Calculated properties

Sr3Zn3Al (space group C2/m); DFT (r2SCAN); free-carrier plasma frequency: 2.95 eV; rms electron group velocity at EF: 3.85 ×10⁵ m/s; bulk resistivity × electron mean free path: 23.9 ×10⁻¹⁶ Ω m²; plasma frequency along the direction where it is lowest: 1.78 eV; max. plasma freq.: 3.74 eV; ρ × λ (best axis): 15.4 ×10⁻¹⁶ Ω m²
Pr2Ru3Ge5 (space group Ibam); DFT (r2SCAN); DOS at the Fermi level: 0.16 per eV per atom
K3NpPu2O9 (space group P-3m1); DFT (r2SCAN); absolute local spin moment on Np including SOC: 0.96 Bohr magnetons
Ba5V2O4S8 (space group Cmce); hybrid DFT (HSE06); theoretical electronic band gap: 2.13 eV
wurtzite-stannite Cu2CdGeS4 (space group Pmn21); DFT (r2SCAN); EFG tensor eigenvalue Vzz for Cu: 1.43 ×10²¹ V/m²; copper electric field gradient (EFG) asymmetry parameter: 0.94; Cu quadrupolar coupling magnitude: 7.58 MHz; max. NQR freq. (Cu): 4.31 MHz; EFG tensor eigenvalue Vzz for Cd: 2.21 ×10²¹ V/m²; cadmium electric field gradient (EFG) asymmetry parameter: 0.20
KMgPuCl6 (space group P-31c); r2SCAN+U; average QTAIM atomic volume of K: 22.5 Å3; average QTAIM atomic volume of Mg: 5.6 Å3; average QTAIM atomic volume of Pu: 20.7 Å3; average QTAIM atomic volume of Cl: 35.6 Å3
K4BaPu3O12 (space group Im-3m); DFT (r2SCAN); effective density of states in the valence band at 300 K: 3.7e+19 cm⁻³; ΔE to next VB (same spin): 0.24 eV; magnitude of the VBM offset between spin channels: 1.17 eV
Cs3Pb2I3Cl4 (space group Immm); r2SCAN+rVV10; avg. Bader charge (Cs): 0.87 e; avg. Bader charge (Pb): 1.17 e; avg. Bader charge (I): -0.65 e; avg. Bader charge (Cl): -0.76 e
NaZnZr2F11 (space group C2/m); DFT (r2SCAN); average QTAIM atomic volume of Na: 8.3 Å3; average QTAIM atomic volume of Zn: 8.7 Å3; average QTAIM atomic volume of Zr: 9.5 Å3; average QTAIM atomic volume of F: 15.7 Å3
SrIr2Zn3 (space group Cmcm); DFT (r2SCAN); bulk modulus K: 102 GPa
Fr2RbIrF6 (space group Fm-3m); r2SCAN shifted to the HSE06 gap; long-wavelength refractive index: 1.59; ε_inf: 2.54; refractive index at 589 nm: 1.61; Abbe number: 74; direct-transition absorption onset at α = 1 × 10⁴ cm⁻¹: 6.89 eV; theoretical onset energy in excess of the band gap Eg: 2.36 eV
Ca5Si3F (space group I4/mcm); DFT (r2SCAN); N_3d(EF) of Ca in states/(eV·Ca atom): 0.23; N_3p(EF) of Si in states/(eV·Si atom): 0.61; N_2p(EF) of F in states/(eV·F atom): 0.006
K3ClF2 (space group Immm); r2SCAN+rVV10 shifted to the HSE06 gap; long-wavelength refractive index: 1.46; ε_inf: 2.13; refractive index at 589 nm: 1.47; long-wavelength birefringence: 0.005; Δn(589 nm): 0.006; Abbe number: 64
CaPd4Sn6 (space group I-42m); DFT (r2SCAN); cell volume per atom: 22.6 Å3/atom
Na2HfSi2O7 (space group P-1); DFT (r2SCAN); bulk modulus K: 61 GPa
Al2SnTe (space group I-42d); hybrid DFT (HSE06); theoretical lowest direct bandgap: 1.71 eV; bandgap calculated with spin–orbit coupling (SOC): 1.47 eV; theoretical lowest direct bandgap including spin-orbit interaction: 1.53 eV